Calculated properties

HCOOH* → COOH* + H* on acac-precovered Ir(211) (1.6 acac/nm²), 1.82 nm² cell, acac: acetylacetonate | r²SCAN+rVV10//rev-vdW-DF2 (remark: the same calculation in rev-vdW-DF2 missed its lab check on clean surfaces' barriers; the layer has a lower arrangement that the search missed; counts from the reactant's rearranged layer; the top may be too high, as its layer is in a higher form than the reactant's; the search may have missed a lower arrangement of the layer; the clean surface's cell may differ in width; the clean surface's value is doubtful) | coverage-induced shift of the transition-state energy from its clean-surface value, both relative to the gas phase 0.28 eV
the reaction Ti(N(CH3)2)3(Cp)* → Ti(N(CH3)2)3* + (Cp)* on Si-terminated C54-TiSi2(111) precovered with 4.4 I per nm², 1.82 nm² cell | optB88-vdW//rev-vdW-DF2 (remark: the same calculation in rev-vdW-DF2 missed its lab check on clean surfaces' barriers; the layer rearranges into a higher form than its reference, and a lower one may exist; only an estimate, as no saddle converged; it binds differently on the clean surface) | coverage-induced shift of the transition-state energy from its clean-surface value, both relative to the gas phase 0.78 eV
CH3OH* → CH3* + OH* on ruthenium(10-15) with a preadsorbed acac layer of 1.8 acac per nm², 1.69 nm² cell, acac: acetylacetonate | rev-vdW-DF2 (remark: this method missed its lab check on clean surfaces' barriers; the barrier may be too high, as the path starts above the reactants' lowest state; the clean surface was searched harder than the layer; the clean surface's cell may differ in width) | coverage-induced shift of the transition-state energy from its clean-surface value, both relative to the gas phase 0.31 eV
the reaction NiCl2* + Si* → NiCl* + SiCl* on Ni/Si-terminated NiSi(111) precovered with 2.6 Si per nm², 1.16 nm² cell | RPBE//rev-vdW-DF2 | coverage-induced shift of the transition-state energy from its clean-surface value, both relative to the gas phase 1.28 eV
MoF5* → MoF4* + F* on Mo(110) precovered with 10.7 CO/nm², 1.12 nm² surface supercell | r²SCAN+rVV10//rev-vdW-DF2 (remark: the same calculation in rev-vdW-DF2 missed its lab check on clean surfaces' barriers; it binds differently on the clean surface) | coverage-induced shift of the transition-state energy from its clean-surface value, both relative to the gas phase 3.04 eV
the reaction HCOOH* → HCOO* + H* on Rh(211) precovered with 1.7 (EtCp) per nm², 1.78 nm² cell | optB88-vdW//rev-vdW-DF2 (remark: the same calculation in rev-vdW-DF2 missed its lab check on clean surfaces' barriers; the clean surface's cell may differ in width) | coverage-induced shift of the transition-state energy from its clean-surface value, both relative to the gas phase -0.16 eV
the reaction Ni(iPr-amd)2* → Ni(CH3CH(CH2)NC(CH3)NCH(CH3)CH3)(iPr-amd)* + H* on Al/Ni-terminated NiAl(110) precovered with 8.5 H per nm², 1.64 nm² cell, iPr-amd: N,N'-diisopropylacetamidinate | r²SCAN+rVV10//rev-vdW-DF2 (remark: the same calculation in rev-vdW-DF2 missed its lab check on clean surfaces' barriers; the barrier may be too low, as DFT didn't follow the whole path; the clean surface was searched harder than the layer) | coverage-induced shift of the transition-state energy from its clean-surface value, both relative to the gas phase 1.01 eV
dissociation of adsorbed CH2CHCHN(CH2)CH2 into adsorbed CH2NCH2 and CH2CHCH on Si-terminated NiSi2(111) with 7.8 preadsorbed O atoms per nm², 1.15 nm² surface supercell | rev-vdW-DF2 (remark: this method missed its lab check on clean surfaces' barriers; the layer has a lower arrangement that the search missed; the surface itself rearranges; counts from the reactant's rearranged layer; the search may have missed a lower arrangement of the layer; may include a further rebuilding of the surface) | coverage-induced shift of the transition-state energy from its clean-surface value, both relative to the gas phase 0.30 eV